Calculated properties

LDA gives PbAg₂SiSTe₃ (No. 8) a hole conductivity effective mass (directional harmonic mean) of 0.347 m0. r2SCAN gives Cd₃NCl₂I (No. 6) (remark: doubtful) a hole conductivity effective mass (directional harmonic mean) of 0.466 m0. rMGGAC predicts that Al₂SSe₂ (No. 44) has a hole conductivity effective mass (directional harmonic mean) of 1.280 m0. r2SCAN gives Mg₂GeSiN₄ (No. 82) (remark: doubtful) a hole conductivity effective mass (directional harmonic mean) of 1.403 m0. MS-PBEl predicts that Bi₂InTe₄Cl (No. 12) (remark: doubtful) has a hole conductivity effective mass (directional harmonic mean) of 0.270 m0. MN15-L predicts that AuGaS₂ (No. 84) has a hole conductivity effective mass (directional harmonic mean) of 0.978 m0. GLLB-SC predicts that Cd2Mg2SeS3 (C2) has a hole conductivity effective mass (directional harmonic mean) of 0.601 m0. PBEsol predicts that Ag2SnCdCl6 (R3) has a hole conductivity effective mass (directional harmonic mean) of 1.375 m0, a Hill shear modulus of 7.13 GPa, a polycrystalline Young's modulus (Hill) of 20.31 GPa, a c11 of 56.05 GPa and a c12 of 40.66 GPa. MS1 predicts that Ga₃AlSb₂P₂ (No. 35) has a hole conductivity effective mass (directional harmonic mean) of 0.148 m0. r2SCAN+D3(BJ) predicts that TiSiC2 (R3m) (remark: doubtful) has a hole conductivity effective mass (directional harmonic mean) of 0.780 m0. PBEsol gives Hf₂ZrSe₄S₂ (No. 8) a hole conductivity effective mass (directional harmonic mean) of 0.537 m0, a Hill shear modulus of 31.17 GPa, a polycrystalline Young's modulus (Hill) of 75.86 GPa, a highest phonon frequency at q = 0 for the cell used in the calculation of 335.3 1/cm, an alloy formation enthalpy from the Cm parent compounds Hf₂ZrS₆ and Hf₂ZrSe₆ of 4.543 meV/atom and a ν (Hill average) of 0.217. r2SCAN gives Sr₂Ca₄TeSe₅ (No. 12) a hole conductivity effective mass (directional harmonic mean) of 0.482 m0 and an alloy formation enthalpy from the P3̄m1 parent compounds SrCa₂Te₃ and SrCa₂Se₃ of 11.80 meV/atom. PBEsol predicts that Cu2CdSiS2Te2 (C2) has a hole conductivity effective mass (directional harmonic mean) of 0.217 m0, a Hill shear modulus of 26.09 GPa, a polycrystalline Young's modulus (Hill) of 69.46 GPa, a highest phonon frequency at q = 0 for the cell used in the calculation of 459.0 1/cm, a ν (Hill average) of 0.331 and a polycrystalline longitudinal elastic wave velocity v_l of 4.379 km s⁻¹. LDA gives CdV2O6 (Amm2) (remark: doubtful) a hole conductivity effective mass (directional harmonic mean) of 1.951 m0. r2SCAN+D3(BJ) predicts that In2Ga2SeS2Te (Cm) has a hole conductivity effective mass (directional harmonic mean) of 0.312 m0, a highest phonon frequency at q = 0 for the cell used in the calculation of 324.5 1/cm and an alloy formation enthalpy from the Cm parent compounds In₂Ga₂Se₃Te and In₂Ga₂S₃Te of -0.456 meV/atom. rSCAN gives NaTaAs2 (I-42d) a hole conductivity effective mass (directional harmonic mean) of 0.633 m0. vdW-DF2 predicts that Mg₃PBr₃ (No. 6) (remark: doubtful) has a hole conductivity effective mass (directional harmonic mean) of 0.641 m0. HSE06 gives NaPtPS₄ (No. 140) a hole conductivity effective mass (directional harmonic mean) of 1.385 m0, a Hill shear modulus of 12.17 GPa, a polycrystalline Young's modulus (Hill) of 30.77 GPa, a c11 of 18.71 GPa, a c12 of 12.50 GPa and a c13 of 7.73 GPa. SCAN+rVV10 gives RbH₂I (No. 59) (remark: doubtful) a hole conductivity effective mass (directional harmonic mean) of 1.811 m0. PBEsol predicts that Cd₂YPO₆ (No. 148) has a hole conductivity effective mass (directional harmonic mean) of 3.143 m0, a Hill shear modulus of 81.07 GPa, a polycrystalline Young's modulus (Hill) of 212.5 GPa, a ν (Hill average) of 0.311 and a polycrystalline longitudinal elastic wave velocity v_l of 6.699 km s⁻¹. PBEsol gives Mg₂BeZnS₄ (No. 160) a hole conductivity effective mass (directional harmonic mean) of 0.630 m0, a Hill shear modulus of 24.12 GPa, a polycrystalline Young's modulus (Hill) of 64.79 GPa, a c11 of 105.8 GPa and a c12 of 48.73 GPa. LDA gives SnHfO₃ (No. 167) a hole conductivity effective mass (directional harmonic mean) of 0.518 m0 and a relative energy vs. the R3m polymorph of 60.67 meV/atom. r2SCAN gives KCu₃SSe (No. 156) a hole conductivity effective mass (directional harmonic mean) of 0.601 m0. LDA predicts that Pb₃CdSe₂Te₂ (No. 160) has a hole conductivity effective mass (directional harmonic mean) of 0.402 m0.